Computed values

At the DFT (r2SCAN) level, orthorhombic MgP2 (space group #33) shows a calculated bandgap of 1.55 eV.
According to r2SCAN+SOC, the (11-20) surface of rhombohedral Au2SbTe (space group #166) (8.1 Å thick film) (remark: doubtful) has a DOS within ~0.2 eV of EF of 0.481 states/eV per atom.
At the LAK level, Sb substituting for Be in wurtzite BeO (space group P63mc) (1 in 24) (remark: doubtful: it includes the strain energy of another functional's geometry) shows a substitutional energy of 12.40 eV.
According to hybrid DFT (HSE06), rhombohedral CsTcCl6 (space group #166) (remark: doubtful: the run may have ended in a false, metastable or unconverged electronic or spin state) has a DOS within ~0.4 eV of EF of 0.655 states/eV per atom.
At the DFT-PBEsol level, the (1 1 0) surface of tetragonal VHfTaC3 (space group #107) (8.8 Å thick film) shows a work function Φ of 3.67 eV.
According to DFT (LDA), the (10-11) surface of trigonal SrAg2Te2 (space group #164) (7.1 Å thick film) (remark: doubtful: it includes the strain energy of another functional's geometry) has a surface formation energy of 0.30 J/m².
At the r2SCAN+D3(BJ)-ATM level, a Mg substitutional on Al (site 2 of 4) in orthorhombic InAl4PAs4 (space group #44) (sublattice concentration 1/20) shows a substitutional energy of 0.92 eV.
According to DFT (r2SCAN), orthorhombic ZrRuIrRh (space group #47) has a volume of 15.3 A^3/atom.
According to DFT (r2SCAN), the (1 0 0) surface of tetragonal Mn2CrCGe (space group #140) (5.2 Å thick film) has a total magnetic moment per atom of 1.37 μ_B/atom.
At the optB88-vdW level, a Te substitutional on S (next to 3 Hf) in trigonal HfTaS2Se2 (space group #156) (sublattice concentration 1/8) (remark: doubtful: it includes the strain energy of another functional's geometry) shows a substitutional energy of 1.74 eV.
At the MGGAC level, a neutral Ag vacancy in CsMgAgSe2 (space group C2/m) (30-atom cell) shows a total spin moment ms of the cell of 1.002 Bohr magnetons and a maximum local spin moment of 0.283 Bohr magnetons.
At the HLE16 level, orthorhombic Mg2CdSe2Te (space group #36) shows an electron effective mass of 0.27 m_e.
According to DFT-PBEsol, Al substituting for Ga (9-fold site) in Y4PtGa12 (space group Im-3m) (1 in 24) has a DOS within ~0.4 eV of EF of 0.244 states/eV per atom.
At the DFT-PBEsol level, HfCrAl4 (space group Pmma) shows a ΔHf of -0.10 eV/atom.
According to HISS, monoclinic InGa2AlO6 (space group #15) has a calculated smallest direct gap of 5.025 eV.
According to rVV10, trigonal Hf3ZrTaS10 (space group #156) has a DOS within ~0.4 eV of EF of 0.229 states/eV per atom.
At the DFT-PBEsol level, the (0 1 0) surface of monoclinic Li3SbNi2O6 (space group #12) (8.9 Å thick film) shows a calculated bandgap of 0.41 eV.
According to WC, the (1 0 0) surface of tetragonal Ta4Co5 (space group #139) (8.0 Å thick film) (remark: doubtful: it includes the strain energy of another functional's geometry) has a surface formation energy of 3.59 J/m².
According to DFT (r2SCAN), a neutral Pd vacancy defect in tetragonal Sc3PdAg2 (space group #123) (24-atom cell, μi = μi(pure element)) has an E_f of 2.51 eV.
According to hybrid DFT (HSE06), tetragonal Y5GeTe4 (space group #87) (remark: doubtful: it includes the strain energy of another functional's geometry) has a ΔHf of -1.52 eV/atom.
At the r2SCAN+rVV10 level, a neutral Co vacancy defect in tetragonal CoPtZn2 (space group #123) (32-atom cell, μi = μi(pure element)) shows an E_f of 0.82 eV.
At the PBEsol+DMFT level, a (11-20) film of CuO2Br (about 9 Å thick (on the ordered crystal's own axes), with Ag for the outermost Cu) shows a largest persistent d-electron local moment in the paramagnet of 0.632 Bohr magnetons, a largest instantaneous d-shell magnetic moment of 0.957 Bohr magnetons and a quasiparticle mass enhancement of 1.829.
At the MACE-MPA-0 (machine-learned potential) level, orthorhombic Li8O2BrCl3 (space group #38) shows a Γ-point frequency of the computational cell's topmost phonon branch of 599.2 cm^-1 and a mixing enthalpy with respect to I4/mmm Li4OBr2 and I4/mmm Li4OCl2 of 2.316 meV atom⁻¹.
At the DFT-PBEsol level, La3Fe2N3P2 (space group I4/mmm) shows a bulk elastic modulus of 169 GPa.